crystal  symmetry  case  functional  remark  result
Nb<sub>3</sub>B<sub>2</sub>  P4/mbm  O substituting for B (O<sub>B</sub>), site fraction 1/12  PBEsol  doubtful: it includes the strain energy of another functional's geometry  energy of substitution -0.32 eV
InSbTe3  R3m  sheet, 2 layers  PBE+D3(BJ)  doubtful  WF 4.50 eV